{"formula": "Gd3YAl4O12", "sg": "Pm", "case": "155Gd Mössbauer spectrum", "xc": "r²SCAN", "average isomer shift relative to the SmPd3 source [mm/s]": 0.55}
{"formula": "tetragonal Gd4O7Se3Si2", "sg": "I41/amd, no. 141", "case": "Mössbauer hyperfine parameters of 155Gd", "xc": "r²SCAN", "average isomer shift relative to the SmPd3 source [mm/s]": 0.60}
{"formula": "Gd4RhCd", "sg": "F-43m", "case": "155Gd Mössbauer spectrum", "xc": "r²SCAN", "average isomer shift relative to the SmPd3 source [mm/s]": 0.09}
{"formula": "tetragonal Ba2CaCeCu2Gd2O14Ti2", "sg": "P4mm, no. 99", "case": "Mössbauer hyperfine parameters of 155Gd", "xc": "r²SCAN", "average isomer shift relative to the SmPd3 source [mm/s]": 0.60}
{"formula": "rhombohedral Ca3Gd4O9", "sg": "R3, no. 146", "case": "Mössbauer hyperfine parameters of 155Gd", "xc": "r²SCAN", "average isomer shift relative to the SmPd3 source [mm/s]": 0.43}
{"formula": "triclinic Gd7O26Ti8", "sg": "P1, no. 1", "case": "Mössbauer hyperfine parameters of 155Gd", "xc": "r²SCAN", "average isomer shift relative to the SmPd3 source [mm/s]": 0.58}
{"formula": "orthorhombic Gd2S3", "sg": "Pnma, no. 62", "case": "Mössbauer hyperfine parameters of 155Gd", "xc": "r²SCAN", "average isomer shift relative to the SmPd3 source [mm/s]": 0.57}
{"formula": "hexagonal Gd5P12Ru19", "sg": "P-62m, no. 189", "case": "Mössbauer hyperfine parameters of 155Gd", "xc": "r²SCAN", "average isomer shift relative to the SmPd3 source [mm/s]": 0.53}
{"formula": "triclinic Al4Gd4O11", "sg": "P1, no. 1", "case": "Mössbauer hyperfine parameters of 155Gd", "xc": "r²SCAN", "average isomer shift relative to the SmPd3 source [mm/s]": 0.58}
{"formula": "Gd4Si3S12", "sg": "R3c", "case": "155Gd Mössbauer spectrum", "xc": "r²SCAN", "average isomer shift relative to the SmPd3 source [mm/s]": 0.60}
{"formula": "Gd3AlCrS7", "sg": "P1", "case": "155Gd Mössbauer spectrum", "xc": "r²SCAN", "average isomer shift relative to the SmPd3 source [mm/s]": 0.59}
{"formula": "monoclinic CeGd3S4", "sg": "C2/m, no. 12", "case": "Mössbauer hyperfine parameters of 155Gd", "xc": "r²SCAN", "average isomer shift relative to the SmPd3 source [mm/s]": 0.71}
{"formula": "orthorhombic Gd3In5", "sg": "Cmcm, no. 63", "case": "Mössbauer hyperfine parameters of 155Gd", "xc": "r²SCAN", "average isomer shift relative to the SmPd3 source [mm/s]": 0.55}
{"formula": "orthorhombic Gd5In4Pt2", "sg": "Pbam, no. 55", "case": "Mössbauer hyperfine parameters of 155Gd", "xc": "r²SCAN", "average isomer shift relative to the SmPd3 source [mm/s]": 0.34}
{"formula": "triclinic Gd4O12Zr3", "sg": "P-1, no. 2", "case": "Mössbauer hyperfine parameters of 155Gd", "xc": "r²SCAN", "average isomer shift relative to the SmPd3 source [mm/s]": 0.51}
{"formula": "Gd3Ni2", "sg": "C2/m", "case": "155Gd Mössbauer spectrum", "xc": "r²SCAN", "average isomer shift relative to the SmPd3 source [mm/s]": 0.06}